{"formula": "Ga2Al6As5Sb3", "sg": "Cm, no. 8", "case": "neutral As-on-Ga antisite defect (AsGa) (next to 2 As and 2 Sb), 32-atom cell", "xc": "PBEsol", "remark": "doubtful", "net spin magnetic moment per cell [Bohr magnetons]": 0.186, "highest spin moment of any atom [Bohr magnetons]": 0.027}
{"formula": "In2Al5P2As5", "sg": "Cm, no. 8", "case": "neutral As-site vacancy (VAs) (site 4 of 5), 42-atom cell", "xc": "PBEsol", "remark": "doubtful", "net spin magnetic moment per cell [Bohr magnetons]": 0.500, "highest spin moment of any atom [Bohr magnetons]": 0.051}